DFT results

Task: estimate the r2SCAN result for an O atom (bonded to 3 In and 1 Zn; 2.85 Å from the defect) at an O vacancy holding one H (charge +1; as H on metal; the missing O was bonded to 3 In; nearest metals In at 2.1 Å, In at 2.1 Å, In at 2.2 Å, Zn at 2.9 Å and Ga at 3.4 Å) in a-InGaZnO4 model prepared by cooling at 3 K/ps (remark: not checked against measurements; a learned potential made the glass; without the cell's charged background, about 0.2 eV higher per unit of positive charge; with the core hole its sign may differ).
Answer: O 1s BE shift (initial state only) vs. mean O BE of the defect-free film 0.92 eV and initial-state O 1s core-level binding energy shift relative to the same atom in the defect-free structure 0.38 eV